First-principles data

H2O on α-cristobalite SiO2(101) with 4.9 Cl/nm², molecular adsorbate, areal density 0.61 nm⁻² / r2SCAN+rVV10 / net Bader charge on the adsorbate: 0.00 e / vacuum level shift on adsorption: -0.24 eV
hydroxylated m-HfO2(-111), OH_t = 2.3 nm⁻² and OH_br = 2.3 nm⁻² (t = terminal, br = bridging), reaction O-H* + SiH3(NSi2H6) → O-SiH3* + disilazane (first ligand exchange), surface cell area 1.31 nm² / ωB97M-V//r2SCAN+rVV10 (remark: not checked against measurements; a more strongly bound state lies off this path) / adsorption energy before reaction (negative if bound): -1.02 eV